Formula  Space group  Case  Theory  Remark  Heat of formation [eV atom⁻¹]  measured
Cs2CaI4 (cesium calcium iodide)  #139  -  DFT (PBEsol)  -  -1.77  -
hafnon (HfSiO4)  -  -  MACE-MPA-0 (machine-learned potential)  -  -3.37  formation enthalpy = -2050.6 kJ/mol (hafnon (zircon structure), 298 K, drop solution calorimetry)
NbTe5 (niobium telluride)  #63  two-dimensional crystal, thickness 1 layer  r2SCAN+SOC  doubtful: it includes the strain energy of another functional's geometry  -0.24  -
Hf-Ti-Cr-Ir compound Hf3TiCr2Ir2  #107  -  optPBE-vdW  -  -0.49  -
RbCuO2 (rubidium copper oxide)  #15  -  r2SCAN meta-GGA  -  -1.14  -
Zn4Si4Bi6SbP  #1  -  PET-OMat-S+D3(BJ) (machine-learned potential)  -  0.23  -
RbLiZnO2 (rubidium lithium zinc oxide)  #12  -  MACE-MPA-0 (machine-learned potential)  -  -1.61  -
Nb5B2P  #140  -  HSE06 hybrid DFT  -  -0.95  -
V-Ir-Zn compound VIr2Zn  #123  -  DFT (PBEsol)  -  -0.40  -
La2Mn2Rh3B4 (lanthanum manganese rhodium boride)  #69  -  r2SCAN meta-GGA  -  -0.58  -
Pd-Cu-Zn-Al compound PdCuZnAl  #99  -  r2SCAN meta-GGA  -  -0.47  -
Sc-Pd-Zn compound Sc5Pd4Zn  #123  -  optPBE-vdW  doubtful: it includes the strain energy of another functional's geometry  -0.81  -